Calculations on the reaction O-H* + O-B(OH)2* → (O)2B(OH)* + H2O (condensation; following O-H* + BCl3 → O-BCl2* + HCl and then O-BCl2* + H2O → O-BCl(OH)* + HCl and then O-BCl(OH)* + H2O → O-B(OH)2* + HCl; the grafted B is bonded to one O of the surface) on amorphous SiO2 with 4.1 OH per nm² (1.45 nm² cell) with ωB97M-V//r2SCAN+rVV10 (remark: not checked against measurements; one patch of a glass that a learned potential made) yield an activation barrier of 0.85 eV and a reverse barrier (from the adsorbed products) of 0.98 eV.
With RPBE//r2SCAN+rVV10, we obtain for the etch step *Re + *O → ReO(g) (the Re is an adatom, and takes O from the terrace) on O-covered Re(0001) (1.0 O atoms per nm² on the terrace) (periodic surface cell, 1.05 nm² in area) (remark: not checked against measurements) an activation barrier of 1.44 eV and a reverse barrier (from the adsorbed products) of 0.58 eV.
Calculations on the reaction Si-N + CH3OH → Si-OCH3 + H-N of one molecule with one Si-N bond in vitreous Si$_2$N$_2$O (one 1.73 Å bond picked for low TS energy and forming Si–N–Si angles of 93° and 156°, with 1 O and 3 N on the attacked Si and 3 Si on the leaving N) with r2SCAN+rVV10 (remark: barely checked against measurements; a learned potential made the glass; other bonds change too; probably about 0.2 eV too low, to judge by coupled cluster on molecules; includes the molecule's move from another atom, where it may react more easily; the attacked bond doesn't fully break; a higher saddle may lie on the way) yield an activation barrier (from the molecule's lowest state beside the bond) of 1.03 eV.
With HSE06-D3(BJ)//r2SCAN+rVV10, we obtain for the reaction GeH2* → Ge* + H2(g) (elimination from an adsorbed fragment; the group's H leaves with one of its own H atoms) bridging the two atoms of one dimer (Ge and Ge) on otherwise H-covered Ge(001)-2×1 (2.56 nm² cell) (remark: not checked against measurements; the surface rearranged as it relaxed) an activation barrier of 1.13 eV and a reverse barrier (from the adsorbed products) of 0.50 eV.
Calculations on the etch step (*N)SiF3 + H2O(g) → *NH + SiF3(OH)(g) (H2O breaking the last Si-N back bond; once the site has reacted with 2 HF) on β-Si3N4(0001) with 6.0 F and 6.0 NH per nm² (1.50 nm² cell) with RPBE//r2SCAN+rVV10 (remark: r2SCAN+rVV10 missed its lab check on barriers) yield an activation barrier (from the adsorbed state) of 1.44 eV, a transition-state energy (relative to the separated reactants) of 1.33 eV and a reverse barrier (from the adsorbed products) of 2.12 eV.
Calculations on the reaction O-H* + Ni(iPr-amd)2 → O-Ni(iPr-amd)* + HiPr-amd (first ligand exchange; iPr-amd = N,N'-diisopropylacetamidinato) on hydroxylated α-Al$_2$O$_3$(0001) with 15.3 bridging OH/nm² (slab model with a 1.37 nm² lateral cell) with r2SCAN+rVV10 (remark: this method missed its lab check on barriers; a higher saddle may lie on the way; a spin crossing wasn't calculated; crowded by its periodic images) yield an activation barrier (from the adsorbed state) of 0.60 eV, a transition-state energy (relative to the separated reactants) of -0.88 eV and a reverse barrier (from the adsorbed products) of 0.51 eV.
Calculations on the etch step Cl(g) → Cl (on the site's own Si), with the surface's Ge-Si parted (the first reaction of Cl• near the Si-Si back bond of (*Ge)(*Si)SiCl2; once the site has reacted with 1 Cl2; Ge in place of one of the site's Si neighbours) on Cl-Si(100) surface (2×1, 1 Cl on each dimer atom) (simulation box with 1.18 nm² in-plane area) with HSE06-D3(BJ)//r2SCAN+rVV10 (remark: this method missed its lab check on barriers; another bond may react more easily; includes the strain of a crowded layer; its electronic state is in doubt; semilocal DFT tends to lower or remove radicals' barriers) yield an activation barrier (from the adsorbed state) of 0.15 eV and a reverse barrier of 2.41 eV.
Calculations on the etch step F2(g) → F (on a further Ge) + F (on a further Si), with the surface's Si-Ge and Ge-F parted, and Ge-F formed (the first reaction of F2 near the Si-Si back bond of (*Si)SiF3; once the site has reacted with 2 F2) on Si0.5Ge0.5(100)-(2×1), with one F on each dimer atom (near the site: one Si atom starts bonded to Si at 2.34, Si at 2.36, Si at 2.38, Ge at 2.40 Å, 1.22 nm² cell) with r2SCAN+rVV10 (remark: this method missed its lab check on barriers; another bond may react more easily; one random arrangement of the alloy; the saddle may be that of another motion) yield an activation barrier (from the adsorbed state) of 0.05 eV, a transition-state energy (relative to the separated reactants) of -0.18 eV, a reverse barrier of 5.93 eV and an overall barrier (largest rise from any state to a later one) of 0.05 eV.
With r2SCAN+rVV10, we obtain for the reaction Mg(C5H5)2(g) → MgC5H5* + C5H5* (dissociative adsorption; MgC5H5 goes to the Ga atom and C5H5 to the N atom) at two top atoms that face each other across a trough (bare Ga and bare N) on clean GaN(11-20) (1.14 nm² cell) (remark: this method missed its lab check on barriers; a higher saddle may lie on the way; a lower path may exist; crowded by its periodic images; one fragment hasn't reached its own site; the saddle covers only a later part of the step) an activation barrier (from the adsorbed state) of 2.88 eV, a transition-state energy (relative to the separated reactants) of 1.00 eV and an overall barrier (largest rise from any state to a later one) of 2.88 eV.